Crystal & System & Theory & Mean Fe–O_phosphoryl distance [Å] & d$_{avg}$(Fe–OH₂) [Å] & Number of hydrogen bonds accepted from the solute by outer-shell water molecules & Number of hydrogen bonds donated to the solute by outer-shell water molecules \\
\hline
[Fe(C$_{2}$H$_{4}$O$_{7}$P$_{2}$)(H$_{2}$O)$_{4}$]2- (solvent: water) & octahedral, quintet, ligand bound by 2 phosphoryl O, protonated at alcohol O; ligand, in any protonation state: 1-hydroxyethane-1,1-diphosphonate & B3LYP-D4/C-PCM with 12 explicit outer waters & 2.083 & 2.224 & 5 & 12 \\